Simulation summary

Crystal  Symmetry  System  Theory  Remark  Result
gas-phase ion-pair formation e⁻ + ZnMe(hfac) → ZnMe⁺ + hfac⁻ + e⁻  -  hfac: hexafluoroacetylacetonato  ωB97M-V//ωB97X-D3(BJ)  not checked against measurements  thermochemical reaction threshold ΔE(0 K) 7.71 eV
bare Mo(110)  -  ordered monolayer of the phosphonic acid C6H7O3P (R-PO(OH)2 → RPO3H* + ½ H2, R = phenyl), 3.58 molecules per nm², 1 per cell  optB88-vdW on rev-vdW-DF2 geometries  not checked against measurements; noisy by about 0.05 eV  work function of the bare surface 4.84 eV
Al,Ge-codoped t-HfO2 (P42/nmc) with 12.5% Al and 6.25% Ge on the cation sublattice and 3.12% of O sites vacant for charge compensation  -  relaxed lattice parameters and positions (zero stress), one Hf26Al4Ge2O62 SQS, no configurational averaging  LDA  not checked against measurements; the tetragonal cell is distorted, and is tetragonal only on average  min(apc, bpc, cpc) 4.959 Å; bpc (apc ≤ bpc ≤ cpc) 4.981 Å; longest edge of the pseudocubic cell 5.085 Å
TaO⁺ + OH + 2e⁻ channel in electron ionization of gas-phase TaO(OH)  -  -  B2GP-PLYP-D3(BJ)//ωB97X-D3(BJ)  not checked against measurements  thermochemical reaction threshold ΔE(0 K) 12.84 eV
cubic boron arsenide  F-43m  Ga atom occupying a B lattice site (GaB), uncharged defects, concentration 1×10^20 cm^-3  r²SCAN + T-matrix and Boltzmann transport  this method missed its lab check  lattice thermal conductivity κL at 200 K 234 W/m-K; lattice thermal conductivity κL at 400 K 147 W/m-K; lattice thermal conductivity κL at 600 K 114 W/m-K
V_O–H complex with a single H in a-InGaZnO4 (quenched at 3 K/ps)  -  site average  DD-PBE0  a learned potential made the glass; not checked against measurements  energy of reaction per H for incorporation of H from H2 gas into the vacancy, q = 0 before and +1 after filling, EF at CBM (negative = exothermic) 0.02 eV; energy of reaction per H for incorporation of H from H2 gas into the vacancy, q = +2 before and +1 after filling, EF at CBM (negative = exothermic) -1.10 eV
the gas-phase ion-pair formation e⁻ + Mo(C2H4)(CO)5 → Mo(CO)5⁻ + C2H4⁺ + e⁻  -  -  r²SCAN-D4//ωB97X-D3(BJ)  not checked against measurements  thermochemical reaction threshold ΔE(0 K) 9.22 eV
solid Rh(acac)(C2H4)2  -  molecular crystal, space group Pnma, Z = 4  r²SCAN-D4//rev-vdW-DF2  the same calculation in rev-vdW-DF2 missed its lab check on differences between like compounds  electronic energy change on sublimation (no vibrational terms) 101.5 kJ/mol; sublimation enthalpy ΔH_sub at 298 K 96.5 kJ/mol; D4 dispersion correction to the static sublimation energy 58.8 kJ/mol
interstitial Bi atom in organosilicate glass (SiCOH) with 25% CH2 bridges  -  charge +2, Fermi level at the gap centre, ⟨lowest-energy site⟩ averaged over the simulation cells  DD-PBE0 on r²SCAN geometries  not checked against measurements; the glass is a bond-switching model  solution energy relative to a free Bi atom 2.80 eV
gas-phase oxidative addition Rh(EtCp) + NH3 → RhH(EtCp)(NH2)  -  -  PBE0-D3(BJ)//ωB97X-D3(BJ)  the same calculation in ωB97M-V missed its lab check on activation energies  ΔH‡ (298 K, singlet path, vs. separated reactants) 12.8 kJ/mol
gas-phase reaction In(tBu)3 → In(tBu)2 + tBu  -  -  a collision-limit estimate on r²SCAN-D4//PBE0-D3(BJ)  not checked against measurements  upper limit of log10 k∞ (k∞ in s⁻¹) at 200 °C 2.7; upper limit of log10 k∞ (k∞ in s⁻¹) at 300 °C 5.9; upper limit of log10 k∞ (k∞ in s⁻¹) at 400 °C 8.1
dimer-reconstructed Si(100)-(2×1) surface with each dimer atom capped by one H  -  etch step F2(g) → F (on a further Si and a further Si) + F (on a further Si), with the surface's Si-Si parted (the first reaction of F2 near the Si-Ge back bond of (*Ge)2(*SiH)SiH; Ge in place of two of the site's Si neighbours), 1.18 nm² surface cell  r²SCAN+rVV10  this method missed its lab check on barriers; another bond may react more easily; no saddle was found  activation barrier relative to the initial state 0.00 eV
gas-phase ion-pair formation e⁻ + Nb(NEt2)3 → Nb(NEt2)2⁻ + NEt2⁺ (rearranged) + e⁻  -  -  ωB97M-V//ωB97X-D3(BJ)  not checked against measurements  thermochemical reaction threshold ΔE(0 K) 8.08 eV
the aqueous cleavage of the Si-Si bond of SiH(OSiH3)2-SiH3 (a cluster model of silicon's native oxide) by OH⁻  -  3 further explicit waters, etchant at 1 mol/L, associative path  ωB97M-V/SMD//B3LYP-D4  this method missed its lab check; rough, as its top isn't a saddle  gas-phase electronic component of the free-energy barrier at 25 °C -24.5 kJ/mol; continuum solvation contribution to ΔG‡ at 25 °C 0.0 kJ/mol; contribution of the zero-point energy change to the free energy of activation at 25 °C 10.0 kJ/mol; thermal enthalpy contribution to the Gibbs free energy of activation at 25 °C 0.3 kJ/mol; entropy term (-TΔS) of the free energy barrier at 25 °C 55.7 kJ/mol
the gas-phase dissociative electron attachment e⁻ + S2Cl2 → SCl⁻ + SCl  -  parent molecule: disulfur dichloride  PBE0-D3(BJ)//ωB97X-D3(BJ)  not checked against measurements  thermochemical reaction threshold ΔE(0 K) 0.32 eV
tungsten disilicide  I4/mmm  random distribution of interstitial nitrogen, 5.8 for every 100 atomic sites of the perfect crystal  PBEsol  -  N(EF) 0.14 states/(eV atom)